Compound	Case	Method	Remark	Energy change of reaction from isolated reactants to adsorbed products [eV]	Reaction energy including product desorption, relative to the separated reactants [eV]	Energy of desorption of the volatile product [eV]
amorphous HfO2 with 6.7 OH per nm²	reaction O-H* + LaCp3 → O-La(C5H5)2* + CpH (LaCp3 = tris(cyclopentadienyl)lanthanum), 1.19 nm² cell	r2SCAN+rVV10	not checked against measurements; one patch of a glass that a learned potential made	-1.75	-1.22	0.53